Simulation summary

Calculations on Pt2BaGe2 (P4/nmm, no. 129) with DFT-r2SCAN yield a calculated electronic band gap of 0.00 eV. With r2SCAN with spin-orbit coupling, we obtain for GeSbTe (P-3m1) a signed inversion gap at the r2SCAN level (positive if normal, negative if inverted) of -0.02 eV.